DFT results

When GaAu2Na6 [R-3m] is calculated with r²SCAN, the ⟨V_Bader⟩(Na) is 12.1 Å^3, the ⟨V_Bader⟩(Au) is 57.3 Å^3 and the ⟨V_Bader⟩(Ga) is 38.5 Å^3.

When In4Pd2Ir [I4/mmm] is calculated with r²SCAN, the computed Eg^SOC is 0.00 eV.

When Ag2Rh2La5 [Cmce] is calculated with r²SCAN, the occupation n_4d per Ag atom is 9.7 and the silver 4d band centre (filled states only, Fermi level at zero) is -5.19 eV.

When tristrontium silicate [I4/mcm] is calculated with HSE, the computed E_gap is 5.56 eV.

When manganese(IV) selenite [P2_1/c] is calculated with r²SCAN+U, the stiffness matrix element C46 is 10.0 GPa.

We ran HSE on HfIn3Na3S8 [R-3m] and found that its computed E_gap is 2.38 eV.

When ordered In0.5Al0.5N [Pna2_1] is calculated with r²SCAN, the stiffness matrix element C44 is 82.6 GPa, the stiffness matrix element C55 is 78.1 GPa and the stiffness matrix element C66 is 93.0 GPa.

We ran r²SCAN on La3Rh3Si2 [Pnma] and found that its occupation n_3p per Si atom is 2.8 and its silicon 3p band centre (filled states only, Fermi level at zero) is -3.03 eV.

When PdCoMn2 [P4/mmm] is calculated with r²SCAN, the electric field gradient Vzz at Mn is 0.17 ×10²¹ V/m², the manganese electric field gradient (EFG) asymmetry parameter is 0.00, the magnitude of CQ(Mn) is 1.37 MHz, the highest Mn NQR frequency is 0.412 MHz, the electric field gradient Vzz at Co is 2.22 ×10²¹ V/m² and the cobalt electric field gradient (EFG) asymmetry parameter is 0.00.

When CaYGa [Pnma] is calculated with r²SCAN, the imaginary dielectric function ε2 (interband only) at 0.5 eV is 10, the imaginary dielectric function ε2 (interband only) at 0.75 eV is 19, the imaginary dielectric function ε2 (interband only) at 1 eV is 26, the imaginary dielectric function ε2 (interband only) at 1.25 eV is 35, the imaginary dielectric function ε2 (interband only) at 1.5 eV is 31 and the imaginary dielectric function ε2 (interband only) at 2 eV is 19.

We ran r²SCAN on Hg2Rh [P4/mmm] and found that its D(EF) with spin-orbit interaction is 0.32 per eV per atom.

When Mn3K2S4 [P2/c] is calculated with r²SCAN, the stiffness matrix element C44 is 21.0 GPa, the stiffness matrix element C55 is 15.5 GPa, the stiffness matrix element C66 is 10.2 GPa, the stiffness matrix element C15 is 2.3 GPa, the stiffness matrix element C25 is -4.3 GPa and the stiffness matrix element C35 is -3.0 GPa.